a-InGaZnO4 at a low density of 4.75 g/cm³, In atom (bonded to 5 O at 2.05 to 2.41 Å), defect-free, quenched sample 6
functional: LAK on r²SCAN geometries
remark: such values missed their lab check, which had only other elements; a learned potential made the glass; the sign means little, as η is near 1
¹¹⁵In C_Q: -254 MHz

amorphous oxide with a metal composition of In:Ga:Zn = 2:1:3, In atom (bonded to 5 O at 2.05 to 2.35 Å) (the higher in coupling of 2 such), defect-free, quenched sample 2
functional: LAK on r²SCAN geometries
remark: such values missed their lab check, which had only other elements; a learned potential made the glass
¹¹⁵In C_Q: 277 MHz

amorphous oxide with a metal composition of In:Ga:Zn = 4:1:1, In atom (bonded to 5 O; to 6 O without the defect; 2.28 Å from the defect) at an O vacancy holding one H (charge +1; as H on metal; the missing O was bonded to 1 In and 2 Ga; nearest metals Ga at 1.8 Å, In at 2.3 Å, Ga at 2.7 Å, In at 3.6 Å and In at 3.6 Å)
functional: HSE06 on r²SCAN geometries
remark: such values missed their lab check, which had only other elements; a learned potential made the glass
¹¹⁵In C_Q: 373 MHz

amorphous oxide with a metal composition of In:Ga:Zn = 3:1:1, In atom (bonded to 6 O; 3.62 Å from the defect) at an O vacancy holding two H (charge +2; as one H on metal and a hydroxyl; the missing O was bonded to 3 In and 1 Ga; nearest metals Ga at 1.7 Å, In at 2.3 Å, In at 2.6 Å, In at 2.9 Å and In at 3.3 Å)
functional: LAK on r²SCAN geometries
remark: such values missed their lab check, which had only other elements; a learned potential made the glass
¹¹⁵In C_Q: -142 MHz

amorphous In-Zn oxide (In:Zn = 2:1), In atom (bonded to 6 O at 2.06 to 2.51 Å), defect-free, quenched sample 1
functional: HSE06 on r²SCAN geometries
remark: such values missed their lab check, which had only other elements; a learned potential made the glass; the sign means little, as η is near 1
¹¹⁵In C_Q: 205 MHz

amorphous oxide with a metal composition of In:Ga:Zn = 10:1:1, In atom (bonded to 6 O; 2.73 Å from the defect) at interstitial H (charge -1; as H on metal; nearest metals In at 1.8 Å, In at 2.7 Å, In at 2.7 Å, In at 3.1 Å and In at 3.1 Å)
functional: LAK on r²SCAN geometries
remark: such values missed their lab check, which had only other elements; a learned potential made the glass; usually not the lowest form at this charge
¹¹⁵In C_Q: 162 MHz

amorphous In-Ga-Zn oxide (In:Ga:Zn = 1:2:1), In atom (bonded to 5 O; 3.40 Å from the defect) at an O vacancy holding two H (charge 0; as two H on metals; the missing O was bonded to 1 Ga and 3 Zn; nearest metals Zn at 1.7 Å, Zn at 1.9 Å, Zn at 1.9 Å, Ga at 2.4 Å and In at 3.5 Å)
functional: r²SCAN
remark: such values missed their lab check, which had only other elements; a learned potential made the glass; includes a lasting rearrangement of the glass
¹¹⁵In C_Q: 102 MHz
asymmetry parameter η of the electric field gradient tensor: 0.83

amorphous oxide with a metal composition of In:Ga:Zn = 4:2:3, In atom (bonded to 6 O at 2.08 to 2.58 Å), defect-free, quenched sample 3
functional: HSE06 on r²SCAN geometries
remark: such values missed their lab check, which had only other elements; a learned potential made the glass
¹¹⁵In C_Q: -126 MHz